DFT results

We ran GGA-PBEsol on polar orthorhombic (Pca21) HfO2 with 25% Zr on the cation sites, the dopants filling adjacent cation planes in turn, normal to the b axis (0 GPa, relaxed Hf24Zr8O64 supercell, single domain, 1-axis on the long axis, 3-axis on the polarization vector as defined from cubic fluorite) (remark: not checked against measurements) and found that its piezoelectric charge constant d33 is -2.2 pm/V, its piezoelectric charge constant d31 is -2.5 pm/V, its piezoelectric charge constant d32 is -2.1 pm/V, its piezoelectric charge constant d15 is -2.6 pm/V, its piezoelectric charge constant d24 is 7.9 pm/V and its effective piezoelectric coefficient d33,f of a clamped film along c is -3.64 pm/V.
When vacancy-compensated Cr-doped Pca2₁ HfO2, Cr on 6.25% of cation sites and vacancies on 1.56% of O sites (mechanically free, single Hf30Cr2O63 SQS, monodomain, long axis as 1, polarization as 3, sign of P taken from the fluorite reference) is calculated with LDA (remark: not checked against measurements), the piezoelectric charge constant d33 is -3.0 pm/V, the piezoelectric charge constant d31 is -1.0 pm/V, the piezoelectric charge constant d32 is -1.5 pm/V, the piezoelectric charge constant d15 is -1.4 pm/V, the piezoelectric charge constant d24 is 6.8 pm/V and the effective piezoelectric coefficient d33,f of a clamped film along c is -3.91 pm/V.
When Zn/Zr co-substituted wurtzite Al0.75Sc0.25N with cation-site fractions of 8.33% Zn and 8.33% Zr (zero pressure, one Al28Sc12Zr4Zn4N48 SQS, single-domain state) is calculated with GGA-PBEsol (remark: the same calculation in r2SCAN+rVV10 missed its lab check), the piezoelectric charge constant d33 is 32.9 pm/V, the piezoelectric charge constant d31 is -11.9 pm/V, the piezoelectric charge constant d15 is -3.2 pm/V and the effective piezoelectric coefficient d33,f of a clamped film along c is 15.66 pm/V.
We ran r2SCAN+rVV10 on Pca21-phase Hf0.5Zr0.5O2 doped with 6.25% La and 3.12% Ti (cation-site basis) and containing 1.56% compensating O vacancies (O-site basis) (mechanically free, single Zr15Hf14La2TiO63 SQS, monodomain, long axis as 1, polarization as 3, sign of P taken from the fluorite reference) (remark: not checked against measurements) and found that its piezoelectric charge constant d33 is -2.7 pm/V, its piezoelectric charge constant d31 is -3.3 pm/V, its piezoelectric charge constant d32 is -2.8 pm/V, its piezoelectric charge constant d15 is -4.2 pm/V, its piezoelectric charge constant d24 is 8.1 pm/V and its effective piezoelectric coefficient d33,f of a clamped film along c is -4.63 pm/V.
When Mg/Si co-substituted wurtzite GaN with cation-site fractions of 4.17% Mg and 4.17% Si (zero pressure, one Ga44Mg2Si2N48 SQS, single-domain state) is calculated with r²SCAN (remark: the same calculation in r2SCAN+rVV10 missed its lab check), the piezoelectric charge constant d33 is 2.6 pm/V, the piezoelectric charge constant d31 is -1.3 pm/V, the piezoelectric charge constant d15 is -3.0 pm/V and the effective piezoelectric coefficient d33,f of a clamped film along c is 1.92 pm/V.
When wurtzite AlN with Ga on 4.17% of the cation sites and La on 4.17% of the cation sites (stress-free, one quasi-random Al44Ga2La2N48 cell, single domain) is calculated with r2SCAN+rVV10 (remark: this method missed its lab check), the piezoelectric charge constant d33 is 5.5 pm/V, the piezoelectric charge constant d31 is -2.3 pm/V, the piezoelectric charge constant d15 is -4.0 pm/V and the effective piezoelectric coefficient d33,f of a clamped film along c is 4.10 pm/V.
When vacancy-compensated Ga-doped Pca2₁ Hf0.5Zr0.5O2, Ga on 18.8% of cation sites and vacancies on 4.69% of O sites (mechanically free, single Hf13Zr13Ga6O61 SQS, monodomain, long axis as 1, polarization as 3, sign of P taken from the fluorite reference) is calculated with HSE (remark: not checked against measurements), the piezoelectric charge constant d33 is -4.1 pm/V, the piezoelectric charge constant d31 is -4.6 pm/V, the piezoelectric charge constant d32 is -0.8 pm/V, the piezoelectric charge constant d15 is -5.5 pm/V, the piezoelectric charge constant d24 is 4.4 pm/V and the effective piezoelectric coefficient d33,f of a clamped film along c is -5.25 pm/V.
We ran r²SCAN on cation-codoped polar orthorhombic ZrO2 containing Sr (3.12% of cation sites) and Ta (6.25% of cation sites) (mechanically free, single Zr29Ta2SrO64 SQS, monodomain, long axis as 1, polarization as 3, sign of P taken from the fluorite reference) (remark: not checked against measurements) and found that its piezoelectric charge constant d33 is -1.9 pm/V, its piezoelectric charge constant d31 is -4.9 pm/V, its piezoelectric charge constant d32 is -2.8 pm/V, its piezoelectric charge constant d15 is -3.7 pm/V, its piezoelectric charge constant d24 is 9.5 pm/V and its effective piezoelectric coefficient d33,f of a clamped film along c is -4.17 pm/V.
When Li/Ti co-substituted wurtzite AlN with cation-site fractions of 4.17% Li and 8.33% Ti (zero pressure, one Al42Ti4Li2N48 SQS, single-domain state) is calculated with HSE (remark: the same calculation in r2SCAN+rVV10 missed its lab check), the piezoelectric charge constant d33 is 7.0 pm/V, the piezoelectric charge constant d31 is -2.7 pm/V, the piezoelectric charge constant d15 is -2.3 pm/V and the effective piezoelectric coefficient d33,f of a clamped film along c is 5.09 pm/V.
When w-AlN:Sc with Sc at 33.3% of cation sites, located in every other (0001) cation plane (monodomain state, Al32Sc16N48 cell at its equilibrium lattice parameters) is calculated with HSE, the piezoelectric charge constant d33 is 14.6 pm/V, the piezoelectric charge constant d31 is -5.6 pm/V, the piezoelectric charge constant d15 is -3.1 pm/V and the effective piezoelectric coefficient d33,f of a clamped film along c is 8.34 pm/V.
When polar orthorhombic (space group No. 29) HfO2 with Si on 6.25% of cation sites, the dopants arranged to fill adjacent cation planes normal to c in turn (0 GPa, relaxed Hf30Si2O64 supercell, single domain, 1-axis on the long axis, 3-axis on the polarization vector as defined from cubic fluorite) is calculated with HSE (remark: not checked against measurements; uncertain, as one strain is very soft), the piezoelectric charge constant d33 is -2.1 pm/V, the piezoelectric charge constant d31 is -8.8 pm/V, the piezoelectric charge constant d32 is -0.3 pm/V, the piezoelectric charge constant d15 is -12.1 pm/V and the piezoelectric charge constant d24 is 4.7 pm/V.
We ran LDA on Cd-substituted wurtzite ZnO (16.7% cation-site substitution) (zero pressure, one Zn40Cd8O48 SQS, single-domain state) (remark: the same calculation in r2SCAN+rVV10 missed its lab check; the gap is narrow, which makes responses unsure) and found that its piezoelectric charge constant d33 is 14.9 pm/V, its piezoelectric charge constant d31 is -7.4 pm/V, its piezoelectric charge constant d15 is -16.7 pm/V and its effective piezoelectric coefficient d33,f of a clamped film along c is 6.54 pm/V.
When Li/Si co-substituted wurtzite GaN with cation-site fractions of 12.5% Li and 25% Si (zero pressure, one Ga30Si12Li6N48 SQS, single-domain state) is calculated with HSE (remark: the same calculation in r2SCAN+rVV10 missed its lab check), the piezoelectric charge constant d33 is 2.6 pm/V, the piezoelectric charge constant d31 is -1.3 pm/V, the piezoelectric charge constant d15 is -2.5 pm/V and the effective piezoelectric coefficient d33,f of a clamped film along c is 2.02 pm/V.
When cation-codoped polar orthorhombic ZrO2 containing Ba (3.12% of cation sites) and Ta (6.25% of cation sites) (mechanically free, single Zr29Ta2BaO64 SQS, monodomain, long axis as 1, polarization as 3, sign of P taken from the fluorite reference) is calculated with LDA (remark: not checked against measurements), the piezoelectric charge constant d33 is -4.0 pm/V, the piezoelectric charge constant d31 is -1.4 pm/V, the piezoelectric charge constant d32 is -2.8 pm/V, the piezoelectric charge constant d15 is -1.8 pm/V, the piezoelectric charge constant d24 is 10.2 pm/V and the effective piezoelectric coefficient d33,f of a clamped film along c is -5.51 pm/V.
We ran r2SCAN+rVV10 on Be/Sn co-substituted wurtzite AlN with cation-site fractions of 4.17% Be and 4.17% Sn (zero pressure, one Al44Be2Sn2N48 SQS, single-domain state) (remark: this method missed its lab check) and found that its piezoelectric charge constant d33 is 5.2 pm/V, its piezoelectric charge constant d31 is -2.1 pm/V, its piezoelectric charge constant d15 is -2.6 pm/V and its effective piezoelectric coefficient d33,f of a clamped film along c is 3.98 pm/V.
We ran r²SCAN on wurtzite AlN co-doped with Ca on 8.33% of cation sites and O on 8.33% of anion sites (zero pressure, one Al44Ca4N44O4 SQS, single-domain state) (remark: the same calculation in r2SCAN+rVV10 missed its lab check) and found that its piezoelectric charge constant d33 is 6.9 pm/V, its piezoelectric charge constant d31 is -2.8 pm/V, its piezoelectric charge constant d15 is -3.0 pm/V and its effective piezoelectric coefficient d33,f of a clamped film along c is 5.04 pm/V.
We ran r²SCAN on wurtzite AlN co-doped with Mg on 4.17% of cation sites and O on 4.17% of anion sites (zero pressure, one Al46Mg2N46O2 SQS, single-domain state) (remark: the same calculation in r2SCAN+rVV10 missed its lab check) and found that its piezoelectric charge constant d33 is 5.4 pm/V, its piezoelectric charge constant d31 is -2.2 pm/V, its piezoelectric charge constant d15 is -2.6 pm/V and its effective piezoelectric coefficient d33,f of a clamped film along c is 4.14 pm/V.
We ran LDA on wurtzite AlN with Ca on 8.33% of the cation sites and Ta on 4.17% of the cation sites (stress-free, one quasi-random Al42Ca4Ta2N48 cell, single domain) (remark: the same calculation in r2SCAN+rVV10 missed its lab check) and found that its piezoelectric charge constant d33 is 9.8 pm/V, its piezoelectric charge constant d31 is -3.9 pm/V, its piezoelectric charge constant d15 is -3.8 pm/V and its effective piezoelectric coefficient d33,f of a clamped film along c is 6.46 pm/V.
When vacancy-compensated Bi-doped Pca2₁ HfO2, Bi on 12.5% of cation sites and vacancies on 3.12% of O sites (mechanically free, single Hf28Bi4O62 SQS, monodomain, long axis as 1, polarization as 3, sign of P taken from the fluorite reference) is calculated with HSE (remark: not checked against measurements), the piezoelectric charge constant d33 is -2.4 pm/V, the piezoelectric charge constant d31 is -8.7 pm/V, the piezoelectric charge constant d32 is -0.9 pm/V, the piezoelectric charge constant d15 is -9.8 pm/V, the piezoelectric charge constant d24 is 5.0 pm/V and the effective piezoelectric coefficient d33,f of a clamped film along c is -4.49 pm/V.
We ran HSE on polar orthorhombic (Pca21) Hf0.5Zr0.5O2 with Al on 3.12% of the cation sites, Y on 3.12% of the cation sites and compensating vacancies on 1.56% of the O sites (stress-free, one quasi-random Hf15Zr15AlYO63 cell, single domain, axis 1 the long one and 3 along the polarization as counted from fluorite) (remark: not checked against measurements) and found that its piezoelectric charge constant d33 is -1.8 pm/V, its piezoelectric charge constant d31 is -5.2 pm/V, its piezoelectric charge constant d32 is -1.6 pm/V, its piezoelectric charge constant d15 is -4.2 pm/V, its piezoelectric charge constant d24 is 7.8 pm/V and its effective piezoelectric coefficient d33,f of a clamped film along c is -3.49 pm/V.
We ran r2SCAN+rVV10 on wurtzite Zn0.67Mg0.33O:Ge with 2.08% cation-site substitution and 2.08% of cation sites vacant for charge compensation (zero pressure, one Zn30Mg16GeO48 SQS, single-domain state) (remark: this method missed its lab check) and found that its piezoelectric charge constant d33 is 16.7 pm/V, its piezoelectric charge constant d31 is -7.2 pm/V, its piezoelectric charge constant d15 is -11.0 pm/V and its effective piezoelectric coefficient d33,f of a clamped film along c is 8.21 pm/V.
When wurtzite AlN:Mg (12.5% of cation sites) with compensating N vacancies (4.17% of N sites) (zero pressure, one Al42Mg6N46 SQS, single-domain state) is calculated with HSE (remark: the same calculation in r2SCAN+rVV10 missed its lab check), the piezoelectric charge constant d33 is 7.8 pm/V, the piezoelectric charge constant d31 is -3.0 pm/V, the piezoelectric charge constant d15 is -3.4 pm/V and the effective piezoelectric coefficient d33,f of a clamped film along c is 5.65 pm/V.
We ran r²SCAN on Nd-substituted wurtzite AlN (4.17% cation-site substitution) (zero pressure, one Al46Nd2N48 SQS, single-domain state) (remark: the same calculation in r2SCAN+rVV10 missed its lab check) and found that its piezoelectric charge constant d33 is 5.4 pm/V, its piezoelectric charge constant d31 is -2.2 pm/V, its piezoelectric charge constant d15 is -3.3 pm/V and its effective piezoelectric coefficient d33,f of a clamped film along c is 4.09 pm/V.
We ran LDA on wurtzite AlN co-doped with Si on 2.08% of cation sites and C on 2.08% of anion sites (zero pressure, one Al47SiCN47 SQS, single-domain state) (remark: the same calculation in r2SCAN+rVV10 missed its lab check) and found that its piezoelectric charge constant d33 is 5.9 pm/V, its piezoelectric charge constant d31 is -2.4 pm/V, its piezoelectric charge constant d15 is -3.1 pm/V and its effective piezoelectric coefficient d33,f of a clamped film along c is 4.44 pm/V.